Task: estimate the PBEsol on HSE06 geometries result for a regular Si-Si bond with added 2 F (charge 0; 0.6 Å into the Si from the interface; nearest its centre are Si at 1.3 Å, O at 1.6 Å and O at 1.6 Å) in a stack of SiO2-covered Si(001) (model #3) (remark: atoms' shifts narrowly missed their lab check; one small model of the interface; atoms move off their sites).
Answer: defect-induced initial-state Si 2p core-level shift for one atom 1.3 Å from the defect center 0.49 eV, initial-state O 1s core-level shift (CLS) in binding energy due to the defect for a single atom at 1.6 Å from its centre (lower in value of 2 inequivalent sites there) -0.15 eV, initial-state ΔBE(O 1s) due to the defect (single atom, higher ΔBE of 2 site types 1.6 Å from defect center) 0.20 eV, defect-induced initial-state Si 2p core-level shift for one atom 2.6 Å from the defect center 0.77 eV, defect-induced initial-state O 1s core-level shift for one atom 2.6 Å from the defect center 0.18 eV and defect-induced initial-state Si 2p core-level shift for one atom 3.0 Å from the defect center -0.44 eV

Q: What does PBEsol on HSE06 geometries give for an O vacancy (charge 0; 1.3 Å into the amorphous SiO2 from the Si/SiO2 interface at the channel's lower face; nearest its centre are Si at 1.5 Å, Si at 1.5 Å and O at 2.5 Å) in a stack of (001) silicon with HfO2 over an interlayer of SiO2 (remark: atoms' shifts narrowly missed their lab check; one small model of the interface)?
A: The initial-state Si 2p core-level shift (CLS) in binding energy due to the defect for a single atom at 1.5 Å from its centre (lower in value of 2 inequivalent sites there) is -0.14 eV, the initial-state ΔBE(Si 2p) due to the defect (single atom, higher ΔBE of 2 site types 1.5 Å from defect center) is -0.03 eV, the defect-induced initial-state O 1s core-level shift for one atom 2.5 Å from the defect center is 0.05 eV, the defect-induced ΔEB(O 1s) (initial state, averaged over 2 atoms 2.6 Å from the defect center) is -0.01 eV, the defect-induced initial-state O 1s core-level shift for one atom 2.7 Å from the defect center is -0.08 eV and the defect-induced ΔEB(O 1s) (initial state, averaged over 2 atoms 3.3 Å from the defect center) is 0.05 eV.